According to DFT-LDA, B2 NiAl (space group #221) has a Poisson's ratio (Hill average) of 0.303, a longitudinal speed of sound in a polycrystal of 6.814 km/s, a transverse speed of sound in a polycrystal of 3.624 km/s and an elastic Debye temperature of 536.2 K. Experimentally, it has a Poisson's ratio of 0.313 (298 K).